crystal & symmetry & case & theory & remark & result \\
\hline
a free-standing (0001) film of 6 cation layers cut from hexagonal (P-3m1) La2O3 & - & indexed on a 3.9 × 3.9 × 6.1 Å cell, 2×2 cell, bare, doped with 2 N for O and 1 O vacancy per 53 Å² cell, dopants in the middle layers & r2SCAN+rVV10 & not checked against measurements & mean change on doping in the bond vectors of cation layer 1, counted from the surface, mean of both faces 0.06 Å; mean change on doping in the bond vectors of cation layer 2, counted from the surface, mean of both faces 0.14 Å; mean change on doping in the bond vectors of cation layer 3, counted from the surface, mean of both faces 0.31 Å \\
amorphous indium-zinc oxide (1:3 In:Zn) & - & O atom (bonded to 1 In and 3 Zn; 3.99 Å from the defect) at an O vacancy with one H 3.4 Å away (charge -1; as H on metal; the missing O was bonded to 3 In and 1 Zn; the metals nearest to the vacant site are In at 1.7 Å, Zn at 2.0 Å, Zn at 2.2 Å, Zn at 2.7 Å and Zn at 3.0 Å) & r2SCAN meta-GGA & such values missed their lab check; a learned potential made the glass; it may ionize in a larger cell; metals trap two of the electrons, and in HSE06 such forms are almost never as stable as charge +1; the sign means little, as η is near 1 & C_Q (e²qQ/h) of ¹⁷O -1.26 MHz; asymmetry parameter η of the electric field gradient tensor 0.98 \\
the gas-phase protolysis Si(CH3)(OH)3 + H2O → Si(OH)4 + CH4 & - & - & ωB97M-V//ωB97X-D3(BJ) & - & Eckart tunneling correction factor for the highest transition state at 100 °C 3.2; Eckart tunneling correction factor for the highest transition state at 200 °C 1.9; Eckart tunneling correction factor for the highest transition state at 300 °C 1.5; Eckart tunneling correction factor for the highest transition state at 400 °C 1.4 \\
initially bare α-MoO$_3$(010) slab carrying 7.0 adsorbed HCl per nm² & - & cell area 1.29 nm² & HSE06//r2SCAN+rVV10 & a rebuilt layer, which a real surface needn't reach; the slab may be too thin & highest occupied energy level in the top half of the slab with respect to vacuum -8.74 eV; conduction band minimum of the slab's upper half relative to vacuum -6.07 eV \\
amorphous In-Ga-Zn oxide (In:Ga:Zn = 2:1:3) & - & O atom (bonded to 2 In and 1 Zn at 1.94 to 2.15 Å), defect-free, quenched sample 3 & r2SCAN with semicore states & such values missed their lab check; a learned potential made the glass; the sign means little, as η is near 1 & C_Q (e²qQ/h) of ¹⁷O 2.51 MHz \\
amorphous SiO$_2$ with a surface OH density of 4.1 nm⁻² & - & band of the symmetric Si-Cl stretch of Cl bonded to Si (one mode per cell) at the reacting site before the step O-H* + O-SiCl3* → (O)2SiCl2* + HCl (earlier: SiCl4 binds at O-H and loses Cl as HCl), simulation cell of 1.5 nm² & r2SCAN+rVV10 & one small patch, and a learned potential made the glass & mean bond distance of the stretching bonds 2.022 Å; bond-parallel Cartesian force constant k$_∥$ between the two bonded atoms 16.2 eV/Å² \\
fully oxygen-covered TiN(111), with the O adatoms extending the N sublattice and a third of them carrying H & - & C atom (bonded to 2 F, and to O and Ti of the surface) of intact adsorbed CF2, adsorbate coverage of 1.08 per nm² & r2SCAN ΔSCF on r2SCAN+rVV10 geometries & its lab check passed, but had no case like this; an idealized termination; at best metastable, as a reacted form is lower & C 1s binding energy (referenced to the Fermi level, calibrated to one measured line) 288.82 eV \\
bare amorphous HfO2 & - & recoil ejection of Hf from the surface, kick along the outward normal to the Hf atom, which has 5 Hf-O bonds to the surface and lies 1.85 Å below the highest atom, 1.19 nm² cell at 0 K, one trajectory after a recoil of 19.41 eV, the departing fragment being the kicked atoms with any ligands that hung on them, less any that have broken away & r2SCAN molecular dynamics & may be off, as the trajectory didn't conserve energy well; a learned potential made the glass & M$_{frag}$ (atomic spheres) at 13.03 fs 0.00 μ_B; M$_{frag}$ (atomic spheres) at 23.82 fs 0.00 μ_B; M$_{frag}$ (atomic spheres) at 38.51 fs 0.00 μ_B; M$_{frag}$ (atomic spheres) at 54.97 fs 0.00 μ_B; M$_{frag}$ (atomic spheres) at 72.49 fs 0.00 μ_B; M$_{frag}$ (atomic spheres) at 98.27 fs 0.00 μ_B \\
Cu & No. 225 & Co-S complex formed by replacing two Cu atoms with one Co and one S, 3.59 Å pair in a 108-site cell, parent sites 3.57 Å apart, 4 host atoms common to both first shells & r2SCAN meta-GGA & - & minimum S-Cu distance 2.56 Å; displacement of S from the ideal lattice site 0.01 Å \\
SiH$_4$(ad) → SiH$_3$(ad) + H(ad) on Ni/Si-terminated NiSi(111) precovered with 6.9 × 10¹⁴ Cl atoms/cm² & - & A = 1.16 nm² & rev-vdW-DF2 & this method missed its lab check on clean surfaces' barriers; any barrier to entering the layer is left out & apparent activation energy relative to the gas-phase reactant 0.09 eV \\
O vacancy with added F near the amorphous La$_2$O$_3$/amorphous SiO$_2$ interface & - & 6.1 angstroms inside the La$_2$O$_3$ (amorphous) from interface 1 & TASK & one site in one model; a metastable level in HSE06; includes a wider rearrangement of the stack; the same calculation in HSE06 missed its lab check & +2/+1 CTL referenced to the VBM of amorphous La$_2$O$_3$ 0.38 eV \\
wurtzite OZn & No. 186 & ($\mathrm{N_{O}}$ + $\mathrm{v_{O}}$) complex, charge +1, Cs symmetry, local vibrational mode: the 2nd highest of 3 found about its light atoms & r2SCAN meta-GGA & its lab check passed, but had no case like this; may lie within the host's longitudinal optical band & harmonic vibrational frequency 609 cm^-1; localised-mode wavenumber in the harmonic approximation for ¹⁵N rather than ¹⁴N on the defect's N site 594 cm^-1 \\
intermediate in the aqueous oxidation of the Si-Si bond of SiF3-Si(GeH3)3 (a cluster model of SiGe) by H2O2 & - & 3 further explicit waters, etchant at 1 mol/L, multistep oxidation; at this point: adduct & ωB97M-V/SMD//B3LYP-D4 & - & Wiberg bond index (WBI) for the Si-Si bond to the departing group 0.84; IAO-derived charge of the silicon center 1.68 e; partial charge on the leaving silicon from intrinsic atomic orbital analysis -0.14 e; Wiberg bond index of the newly formed Si–O bond 0.52 \\
a single Au adatom at a close-packed step of Ag(100) & - & - & transition-state theory on PBEsol with r2SCAN+rVV10's prefactor & the same calculation in r2SCAN+rVV10 missed its lab check on barriers & k$_{terrace}$ per path for hopping (T = 25 °C) 15 s⁻¹; k$_{terrace}$ per path for hopping (T = 100 °C) 2600 s⁻¹; k$_{terrace}$ per path for hopping (T = 250 °C) 910000 s⁻¹; k$_{terrace}$ per path for hopping (T = 400 °C) 2.4e+07 s⁻¹ \\
the aqueous cleavage of the Si-C bond of Si(OH)3-CH3 (a cluster model of a low-k organosilicate) by HF2⁻ & - & 4 further explicit waters, etchant at 1 mol/L, associative path & ωB97M-V/SMD//B3LYP-D4 & this method missed its lab check & reactant complex (RC) electronic energy relative to infinitely separated reactants -52.9 kJ mol⁻¹; E$_{el}$(TS1, Si-F formation) − E$_{el}$(separated reactants) 4.0 kJ mol⁻¹; ΔE$_{elec}$ of the intermediate (adduct) vs. separated reactants -17.3 kJ mol⁻¹; E$_{elec}$(TS2, Si–C breaking and H transfer) − E$_{elec}$(separated reactants) 89.0 kJ mol⁻¹; ΔE$_{elec}$ of the product complex vs. separated reactants -150.4 kJ mol⁻¹ \\
the gas-phase insertion SiF4 + SiF2 → SiF3SiF3 & - & - & CCSD(T)//ωB97X-D3(BJ) & - & reaction enthalpy ΔH$_r$ (298 K) -110.0 kJ mol⁻¹ \\
elementary step cyclo[C(CH$_3$)N(CH$_3$)SiN(CH$_3$)]* → SiN(C(CH$_3$)(NCH$_3$))(CH$_3$)* on the Ni(111) surface & - & - & harmonic transition-state theory on r2SCAN+rVV10//rev-vdW-DF2 & the same calculation in rev-vdW-DF2 missed its lab check on barriers & log₁₀ of the forward rate constant k$_f$ (s⁻¹) at 200 °C 8.8; log₁₀ of the forward rate constant k$_f$ (s⁻¹) at 300 °C 9.6; log₁₀ of the forward rate constant k$_f$ (s⁻¹) at 400 °C 10.1; log10 of the reverse rate constant in s⁻¹ at 300 °C 6.4 \\
amorphous indium-gallium oxide (1:5 In:Ga) & - & O atom (bonded to 3 Ga; 2.55 Å from the defect) at interstitial H (charge -1; as a hydroxyl; nearest metals Ga at 2.5 Å, Ga at 2.6 Å, Ga at 2.8 Å, Ga at 3.0 Å and Ga at 3.2 Å) & LAK on r2SCAN geometries & such values missed their lab check; a learned potential made the glass; metals trap two of the electrons, and in HSE06 such forms are almost never as stable as charge +1; includes a lasting rearrangement of the glass & C_Q (e²qQ/h) of ¹⁷O 5.08 MHz \\
MoP & No. 187 & point defect $\mathrm{In_{P}}$ & r2SCAN meta-GGA & not checked against measurements & heat of solution of indium (references: bulk In and bulk P) 3.57 eV \\
aqueous-phase Si–O bond cleavage of Si(NH$_2$)(OH)$_2$–OSiH$_3$ (silicon oxynitride cluster) by F⁻ in the presence of NH$_4$⁺ & - & 3 additional explicit water molecules, 1 M preassociated etchant, associative pathway & LC-ωPBE-D3(BJ)/SMD//B3LYP-D4 & this method missed its lab check; the change with temperature is unreliable & log10 of the Eyring rate constant per bond (s⁻¹) at 80 °C and 1 M preassociated etchant 1.9 \\
elementary step CH$_3$CH$_2$CH$_2$CH* + * → CH$_3$CH$_2$CH$_2$C* + H* on Ni$_2$Al$_3$(10-11) with Al termination & - & - & harmonic transition-state theory on optB88-vdW//rev-vdW-DF2 & the same calculation in rev-vdW-DF2 missed its lab check on barriers & log₁₀ of the forward rate constant k$_f$ (s⁻¹) at 200 °C -0.2; log₁₀ of the forward rate constant k$_f$ (s⁻¹) at 300 °C 2.1; log₁₀ of the forward rate constant k$_f$ (s⁻¹) at 400 °C 3.8; log10 of the reverse rate constant in s⁻¹ at 300 °C, per site at unit coverages -2.9 \\
scission of surface-bound RuCl2(CO)3 into surface-bound RuCl2(CO)2 and CO on Ru(0001) predosed with B to 23.6 atoms/nm² & - & 1.02 nm² of surface per periodic cell & harmonic transition-state theory on optB88-vdW//rev-vdW-DF2 & the same calculation in rev-vdW-DF2 missed its lab check on clean surfaces' barriers; the surface itself rearranges; the layer has a lower arrangement that the search missed; the barrier may be too high, as the path starts above the reactants' lowest state; the saddle has no imaginary mode on a rigid slab; the search may have missed a lower arrangement of the layer; a lower path, on which other bonds change too, may exist; may be too fast, as any rise to the separated fragments isn't counted & log₁₀ of the forward rate constant k$_f$ (s⁻¹) at 200 °C 7.3; log₁₀ of the forward rate constant k$_f$ (s⁻¹) at 300 °C 8.2; log₁₀ of the forward rate constant k$_f$ (s⁻¹) at 400 °C 8.8 \\
amorphous In-Ga-Zn oxide (In:Ga:Zn = 3:1:2) & - & Ga atom (bonded to 4 O; 3.47 Å from the defect) at an O vacancy (charge 0; the missing O was bonded to 4 In; nearest metals In at 2.0 Å, In at 2.1 Å, In at 2.2 Å, In at 2.6 Å and Ga at 3.5 Å) & LAK on r2SCAN geometries & such values missed their lab check; a learned potential made the glass; includes a lasting rearrangement of the glass & ⁷¹Ga QCC (C_Q) 16.4 MHz \\
gas-phase reaction Ru(chd)(CO)2 + Si(OH)2(OSiH3)2 → RuH(OSi(OH)(OSiH3)2)(chd)(CO)2 & - & second reactant: a molecular model of a geminal silanol; surface modeled: silica; chd: 1,3-cyclohexadiene & ωB97M-V//ωB97X-D3(BJ) & not checked against measurements; the new group bends back onto the metal, which a surface may not allow & reaction enthalpy ΔH$_r$ (298 K) -55.0 kJ mol⁻¹; ΔG of reaction at 100 °C and 1 bar 29.0 kJ mol⁻¹; ΔG of reaction at 200 °C and 1 bar 51.7 kJ mol⁻¹; ΔG of reaction at 300 °C and 1 bar 74.2 kJ mol⁻¹; ΔG of reaction at 400 °C and 1 bar 96.6 kJ mol⁻¹ \\
amorphous gallium-zinc oxide (5:1 Ga:Zn) & - & O atom (of a hydroxyl; neighbours Ga at 1.93 Å (which has 5 O), Ga at 2.11 Å (4 O); H at 0.968 Å; 0.97 Å from the defect) at interstitial H (charge -1; as a hydroxyl; nearest metals Ga at 2.4 Å, Ga at 2.6 Å, Zn at 2.7 Å, Ga at 3.0 Å and Ga at 3.2 Å) & r2SCAN meta-GGA & not checked against measurements; a learned potential made the glass; metals trap two of the electrons; includes a lasting rearrangement of the glass; without the cell's charged background, about 0.2 eV higher per unit of positive charge; with the core hole its sign may differ & O 1s BE shift (initial state only) vs. mean O BE of the defect-free film 0.15 eV; initial-state O 1s core-level binding energy shift relative to the same atom in the defect-free structure 0.28 eV \\
SnF$_4$(001) & - & ligand transfer F* + BCl3 → Cl* + BFCl2, which hands Cl to a top Sn atom (originally bonded to 6 F; already with 1 Cl in place of as many F), cell area 1.65 nm² & ωB97M-V//r2SCAN+rVV10 & not checked against measurements; the product has a lower form & net reaction energy including product desorption, relative to the separated reactants 1.04 eV; ΔE$_{des}$ of the gaseous product 0.70 eV \\
gas-phase reaction Zr(OMe)3(SMe) → Zr(OMe)3 + SMe & - & - & a collision-limit estimate on ωB97M(2)//PBE0-D3(BJ) & not checked against measurements & log10 of an upper bound on the high-pressure rate constant in s⁻¹ at 400 °C -8.4 \\
amorphous GeS2 & - & reaction Ge-S + NH3 → Ge-NH2 + H-S of one molecule with one Ge-S bond, at one 2.14 Å bond picked for a low transition state, with the attacked Ge bonded to 3 S, and the leaving S to 2 Ge at an angle of 100° to the bond & rev-vdW-DF2 on r2SCAN+rVV10 geometries & the same calculation in r2SCAN+rVV10 missed its lab check on reaction energies; a learned potential made the glass; the attacked bond doesn't fully break & reaction energy ΔE referenced to the isolated molecule and the bare glass, negative if favorable -0.53 eV \\
aqueous-phase Si–O bond scission by H$_3$PO$_4$ + H$_3$O⁺ in the SiO$_2$ model cluster Si(OSiH$_3$)$_2$(OH)-OSiH$_3$ & - & 3 additional explicit water molecules, 1 M preassociated etchant, associative pathway & LC-ωPBE-D3(BJ)/SMD//B3LYP-D4 & this method missed its lab check & free energy of the pre-reaction complex with respect to the isolated reactants at 25 °C 31.5 kJ mol⁻¹; Gibbs energy of activation Δ‡G for TS1 measured from the isolated reactants (formation of the Si-O bond, 25 °C) 60.9 kJ mol⁻¹; relative free energy ΔG of the adduct IM1 at 25 °C (separated reactants taken as zero) 52.2 kJ mol⁻¹; ΔG(separated reactants → TS2) at 25 °C (H transfer) 74.0 kJ mol⁻¹; second-intermediate free energy referenced to the free reactants (adduct, 25 °C) 70.8 kJ mol⁻¹; relative free energy ΔG of the adduct INT3 at 25 °C with the separated reactants as reference 66.0 kJ mol⁻¹ \\
interstitial oxygen near the SiO$_2$/Si(110) heterointerface & - & on the a-SiO$_2$ side, 4.8 Å from interface 1, bonds to Si: 2 at charge 0, 2 at charge -2 & r2SCAN meta-GGA & one site in one model; shallow levels aren't counted; the defect moves or rebonds away from this site; its depth differs with its charge & Fermi-level-independent charge state within the band gap of Si -2 e \\
ordered Si$_{0.5}$Ge$_{0.5}$ & No. 216 & Si primary knock-on atom (PKA), single 29.7 eV recoil along [-1 0.15 0.55] in a 144-atom cell at 0 K, 4-fold Ge coordination, launched 46° from the vector to a bonded neighbour, initial line of flight passing 1.1 Å from the Ge atom 4.5 Å ahead & r2SCAN molecular dynamics & - & potential energy relative to the perfect crystal at 3.97 fs 1.81 eV; potential energy relative to the perfect crystal at 4.78 fs 2.51 eV; potential energy relative to the perfect crystal at 7.29 fs 4.81 eV; potential energy relative to the perfect crystal at 10.8 fs 6.42 eV; potential energy relative to the perfect crystal at 16.22 fs 6.38 eV; potential energy relative to the perfect crystal at 25.18 fs 16.39 eV \\
reaction intermediate of VOCl$_3$ + Al(C$_2$H$_5$)$_3$ → VO(C$_2$H$_5$)Cl$_2$ + Al(C$_2$H$_5$)$_2$Cl (ligand exchange, gas phase) & - & singlet, V–Cl not yet broken, V–C already formed, no other reacting bond present & PBE0-D3(BJ)//ωB97X-D3(BJ) & not checked against measurements & enthalpy at 298 K with respect to the infinitely separated reactants -52.0 kJ mol⁻¹ \\